Simulation summary

crystal & symmetry & case & theory & result \\
\hline
orthorhombic Cs2VI3F & Immm, No. 71 & +3% uniaxial strain along [010] & HISS & highest spin magnetic moment among all atomic sites 2.484 μ_B; strain energy per atom 3.475 meV/atom; σ_uniaxial (tensile > 0) 0.963 GPa \\
Li2GeSe2Te & Imm2 & - & PET-OMAD-S (machine-learned potential) & lowest optical-branch frequency at the BZ center (negative for an imaginary mode) 52.52 1/cm \\